NaFe2F6 [P312, trigonal], face: (0 0 1) by a learned potential, on slabs that it relaxed and DFT didn't => mean surface energy of the equilibrium shape, from slabs that a learned potential relaxed and DFT didn't 0.49 J/m², share of the equilibrium shape on its main form of face, from slabs that a learned potential relaxed and DFT didn't 25 %, flatness of the equilibrium shape, from slabs that a learned potential relaxed and DFT didn't 1.63, elongation of the equilibrium shape, from slabs that a learned potential relaxed and DFT didn't 1.01, sphericity of the equilibrium shape, from slabs that a learned potential relaxed and DFT didn't 0.89, share of the equilibrium shape on {001}, from slabs that a learned potential relaxed and DFT didn't 18 %
BaAl2S4 [Cccm] by a learned potential, on slabs that it relaxed and DFT didn't => mean surface energy of the equilibrium shape, from slabs that a learned potential relaxed and DFT didn't 0.48 J/m², share of the equilibrium shape on its main form of face, from slabs that a learned potential relaxed and DFT didn't 65 %, flatness of the equilibrium shape, from slabs that a learned potential relaxed and DFT didn't 1.03, elongation of the equilibrium shape, from slabs that a learned potential relaxed and DFT didn't 2.34, sphericity of the equilibrium shape, from slabs that a learned potential relaxed and DFT didn't 0.82